DFT results

* RuAl(110) (clean surface), surface Ru atom (bonded to H, 6 Al and 4 Ru; level with the adsorbate-free surface's top heavy atom) beside reacted RuCp2 (split into C10H9Ru (on Al and Ru) and H (on Ru)), coverage 1.00 per nm²: RPBE ΔSCF on r²SCAN+rVV10 geometries (remark: its lab check passed, but had no case like this; other products may be lower) Ru 3d5/2 binding energy shift relative to the substrate peak -0.08 eV
* yttrium adatom on a free-standing trigonal-prismatic (2H) WS2 monolayer: HSE06 (remark: the same atoms are lower as another defect; such sites, shapes and spins missed their lab check) total magnetic moment (spin only) in charge state -1 0.0 μ_B, shortest Y–S interatomic distance at charge -1 2.41 Å, z(Y) − z(outer atomic plane), charge state q = -1 1.41 Å, Bader partial charge on the Y atom, cell charge -1 1.61 e
* Al(C2H5)3Cl* → Al(C2H5)2Cl* + C2H5* on Al/Ni-terminated NiAl(110): harmonic transition-state theory on optB88-vdW//rev-vdW-DF2 (remark: the same calculation in rev-vdW-DF2 missed its lab check on barriers) lg(k_fwd/s⁻¹) at 200 °C 8.3, lg(k_fwd/s⁻¹) at 300 °C 9.2, lg(k_fwd/s⁻¹) at 400 °C 9.8, log10 of the reverse rate constant in s⁻¹ at 300 °C, per site at unit coverages 4.6
* amorphous SiO2 bearing 4.1 OH groups per square nanometer, C atom (in C12H31MoN4; bonded to 3 H and C; one of 6 alike) of reacted Mo(NtBu)2(NMe2)2 (turned into C12H31MoN4 (with H from the slab, on O)), coverage 0.34 per nm²: r²SCAN ΔSCF on r²SCAN+rVV10 geometries (remark: not checked against measurements; one small patch, and a learned potential made the glass; the surface is metastable, as it has a lower form; other products may be lower) core-level C 1s binding-energy shift (relative to C bonded to 3 H and C in gaseous Mo(NtBu)2(NMe2)2) -0.03 eV, initial-state part of the C 1s shift (relative to C bonded to 3 H and C in gaseous Mo(NtBu)2(NMe2)2) 0.37 eV, final-state (screening) part of the C 1s shift (relative to C bonded to 3 H and C in gaseous Mo(NtBu)2(NMe2)2) -0.40 eV
* non-crystalline HfO2 carrying 6.7 fluorine atoms per nm² of surface, surface Hf atom (bonded to 6 O and F; 3.5 Å below the surface's top heavy atom; one of 2 alike): r²SCAN ΔSCF on r²SCAN+rVV10 geometries (remark: its lab check passed, but had no case like this; one small patch, and a learned potential made the glass; the surface is metastable, as it has a lower form; its calibration, in a metal, may not carry over; less sure for a transition metal in a compound) Hf 4f7/2 ionization potential (IP, relative to vacuum, aligned to one experimental line) 22.35 eV
* bare GaAs (001) face with the α variant of the centered 4×4 reconstruction, reaction AsH3(g) → AsH2* + H* (dissociative adsorption; AsH2 goes to the Ga atom and H to the As atom) at the two atoms of one dimer (bare Ga and bare As), the dimer is the middle one of its block, 1.28 nm² cell: r²SCAN+rVV10 product-state bond length of the newly formed As–Ga bond 2.42 Å, product-state bond length of the newly formed H–As bond 1.51 Å
* 1L MoS2, fluorine-for-sulfur substitution, 11.5 atoms/nm², reaction S(surface) + HF(g) + 1/2 H2(g) → F(surface) + H2S(g), 1.40 nm² cell: rev-vdW-DF2//r²SCAN+rVV10 (remark: not checked against measurements) coverage-averaged reaction energy, 0 → this coverage 1.58 eV, incremental reaction energy, averaged from 8.6 per nm² up to this coverage 1.54 eV
* (110) surface of silicon with every outermost atom terminated by a single hydrogen atom, etch step (*Si)(*SiH)2SiH + HF(g) + H2O(g) → (*Si)(*SiH)SiHF + *SiH2 + H2O(g) (HF breaking the Si-Si chain bond, with H2O as the proton's relay), 1.25 nm² cell: HSE06-D3(BJ)//r²SCAN+rVV10 with a CCSD(T) cluster correction (remark: not checked against measurements) simultaneous adsorption energy of both reactant molecules (below zero when bound) -0.57 eV, overall reaction energy (isolated reactants to isolated products) -0.19 eV, reaction energy from separated reactants to adsorbed products -0.36 eV, desorption energy E_des of the volatile product 0.17 eV